Calculated properties

With ωB97M-V//r²SCAN+rVV10, we obtain for the reaction O-Hf(OtBu)3* + H2O → O-Hf(OH)(OtBu)2* + tBuOH (co-reactant's ligand exchange; following O-H* + Hf(OtBu)4 → O-Hf(OtBu)3* + tBuOH; the grafted Hf is bonded to two O of the surface) on hydroxylated m-HfO2(-111), OH_t = 2.3 nm⁻² and OH_br = 2.3 nm⁻² (t = terminal, br = bridging) (1.31 nm² surface cell) (remark: not checked against measurements) a reactant adsorption energy (negative if bound) of -1.35 eV, a net reaction energy including product desorption, from separated reactants to separated products of -0.13 eV, an energy change from separated reactants to products still adsorbed on the surface of -1.47 eV and a desorption energy E_des (gaseous product) of 1.34 eV.

With HSE06-D3(BJ)//r²SCAN+rVV10 with a CCSD(T) cluster correction, we obtain for the etch step (*Si)Ge(OH)3 + H2O(g) → *SiH + Ge(OH)4(g) (H2O breaking the last Ge-Si back bond; once the site has reacted with 2 H2O) on Si0.5Ge0.5(100)-(2×1), with one H on each dimer atom (at the Ge that starts bonded to O at 1.78, O at 1.79, O at 1.80 and Si at 2.39 Å, whose 2.39 Å bond breaks, 1.22 nm² cell) (remark: not checked against measurements; one random arrangement of the alloy) an E_ads of the reactant (negative if bound) of -0.41 eV.